Simulation summary

Within r2SCAN+rVV10, CaY2Se4 (space group Imma) (at 300 K) is found to have a lattice thermal conductivity of 4.6 W/m·K, a κ_lat without phonon-isotope scattering of 4.7 W/m·K, a lattice contribution to the thermal conductivity with 100 nm grains of 2.9 W/m·K, a lattice contribution to the thermal diffusivity of 3.3 mm²/s, a heat capacity at constant volume (Cv) of 1.42 MJ/(m³ K) and a heat-capacity-weighted anharmonic phonon linewidth as a percentage of frequency of 0.93.
high-temperature BaGeO3 (at 300 K) was studied in DFT (r2SCAN), where its median free path of the heat carriers equals 16 nm, its median heat-carrier speed equals 2.0 km/s and its median lifetime of the phonons responsible for heat conduction equals 7.7 ps.
Within r2SCAN and PBEsol, Gd3(BO3)S3 (space group P-1) is found to have a highest polar LO phonon frequency of 1334 cm⁻¹.
NaBaBi (space group P-62m) was studied in r2SCAN + spin-orbit coupling (remark: The undoped crystal's own electrons and holes change the coefficient by 10 μV/K or more up to 10¹⁸ per cm³ at 600 K and up to 10¹⁹ at 900 K, and the second set's often at heavier doping and lower temperature too. Those values, of which some even have their sign reversed, hang on the gap, and on giving electrons and holes the same relaxation time. r2SCAN usually makes a gap too narrow. HSE06 gives these bands a gap of 0.47 eV), where its intrinsic Seebeck coefficient at room temperature with DOS scattering equals -816 uV/K, its intrinsic Seebeck coefficient at 600 K with DOS scattering equals -436 uV/K and its intrinsic Seebeck coefficient at 900 K with DOS scattering equals -290 uV/K.
Within DFT (r2SCAN), CuAu-ordered CuInS2 (space group P-4m2) is found to have a C11 of 124 GPa, a C12 of 38.7 GPa, a C13 of 62.6 GPa, a C33 of 94.5 GPa, a C44 of 36.5 GPa and a C66 of 15.2 GPa.
SrLaMgTaO6 (space group Pc) was studied in DFT (r2SCAN), where its Ta–O nearest-neighbor distance equals 1.97 angstrom, its Mg–O nearest-neighbor distance equals 2.08 angstrom, its La–O nearest-neighbor distance equals 2.41 angstrom and its Sr–O nearest-neighbor distance equals 2.50 angstrom.
Ca2GaMoO6 (space group P21/c) was studied in r2SCAN+U and HSE06, where its frequency of the most intense IR-active phonon equals 216 cm⁻¹, its IIR of the strongest band equals 1469 km/mol, its total infrared absorption intensity equals 11658 km/mol and its highest polar LO phonon frequency equals 781 cm⁻¹.
Li3Y3HfS8 (space group R-3m) was studied in DFT (r2SCAN), where its lithium phonon band centre equals 198 cm⁻¹, its yttrium phonon band centre equals 149 cm⁻¹, its hafnium phonon band centre equals 108 cm⁻¹ and its sulfur phonon band centre equals 234 cm⁻¹.
Within hybrid DFT (HSE06), the O 1s core level of Sr4Nb2O9 (space group P63/m) is found to have a BE relative to the VBM of 526.26 eV.
Be2GeSiN4 (space group I-4) was studied in DFT (r2SCAN) (remark: without LO-TO splitting), where its highest Γ-point phonon frequency equals 853 cm⁻¹.
Within DFT (r2SCAN), PbFCl-type GdOCl is found to have an rms displacement of Gd along c at 298 K of 0.081 angstrom, an rms thermal displacement of Gd atoms normal to the c axis at 298 K of 0.071 angstrom, an rms displacement of O along c at 298 K of 0.094 angstrom, an rms thermal displacement of O atoms normal to the c axis at 298 K of 0.073 angstrom, an rms displacement of Cl along c at 298 K of 0.098 angstrom and an rms thermal displacement of Cl atoms normal to the c axis at 298 K of 0.113 angstrom.
Co2SiO4 (space group Pnma) was studied in r2SCAN+U, where its cobalt phonon band centre equals 204 cm⁻¹, its silicon phonon band centre equals 576 cm⁻¹ and its oxygen phonon band centre equals 486 cm⁻¹.
Within DFT (r2SCAN), Tm2O2S (space group P-3m1) (at 600 K) is found to have a median free path of the heat carriers of 25 nm, a median heat-carrier speed of 2.5 km/s and a median lifetime of the phonons responsible for heat conduction of 10 ps.
GdWO4Cl (space group C2/m) was studied in DFT (r2SCAN), where its convex hull distance ΔE_hull equals 0.0 meV per atom, its cohesive energy per atom equals 6.33 eV/atom, its ρ equals 5.83 g/cm^3 and its formation enthalpy with spin-orbit coupling equals -2.801 eV/atom.
Within DFT (r2SCAN), Li2EuSiO4 (space group P3_121) (at 300 K) is found to have a cubic anharmonic force as a percentage of the harmonic force at classical thermal displacements of 17, a percent 4-phonon contribution to τ⁻¹ of heat-carrying phonons of 4 and a wave-like tunneling share of κL in percent of 12.
Y5AgSe8 (space group F-43m) was studied in r2SCAN+rVV10 and r2SCAN (remark: signs depend on the cell's orientation), where its d14 equals 0.9 pC/N.
Within r2SCAN+U and HSE06, K3Cr(OH)6 (space group R-3c) is found to have a frequency of the most intense IR-active phonon of 443 cm⁻¹, an IIR of the strongest band of 500 km/mol, a total infrared absorption intensity of 4469 km/mol and a highest polar LO phonon frequency of 3789 cm⁻¹.
Within r2SCAN+rVV10, CuAlBr4 (space group P-42c) is found to have a mean on-site interatomic force constant (IFC) for Cu of 48 N/m, a mean on-site interatomic force constant (IFC) for Al of 204 N/m and a mean on-site interatomic force constant (IFC) for Br of 90 N/m.
Within DFT (r2SCAN), BaY2Si3O10 (space group P21/m) is found to have a convex hull distance ΔE_hull of 0.0 meV per atom, a cohesive energy per atom of 6.73 eV/atom and a ρ of 4.27 g/cm^3.
HgCdTe2 (space group Cm) was studied in HSE06 + spin-orbit coupling, where its undoped electrical conductivity normalised by relaxation time τ (third principal axis, 300 K) equals 0.00014 ×10¹⁸ per Ω m s, its undoped electrical conductivity normalised by relaxation time τ (third principal axis, 600 K) equals 0.032 ×10¹⁸ per Ω m s and its undoped electrical conductivity normalised by relaxation time τ (third principal axis, 900 K) equals 0.23 ×10¹⁸ per Ω m s.
Within r2SCAN+U, BiNiO3 (space group P-1) (at 300 K) is found to have an ω at 50% κph accumulation of 42 cm⁻¹ and an ω at 90% κph accumulation of 171 cm⁻¹.
InGa7O12 (space group P-1) (at 600 K) was studied in DFT (r2SCAN), where its phononic part of the thermal conductivity for heat flow along the crystallographic a axis equals 4.8 W/m·K, its lattice thermal conductivity along the b axis equals 5.2 W/m·K and its phonon thermal conductivity parallel to c equals 6.0 W/m·K.
SrZnV2O7 (space group P21/c) was studied in DFT (r2SCAN), where its specific heat capacity at constant volume cV (T = 298 K) equals 0.559 J/g·K.
RbCoCl3 (space group P6_3/mmc) (at 300 K) was studied in r2SCAN+U+rVV10, where its median vg of heat-carrying phonons along the direction of lowest κ equals 1.6 km/s and its median τph (heat carriers, lowest-κ direction) equals 3.9 ps.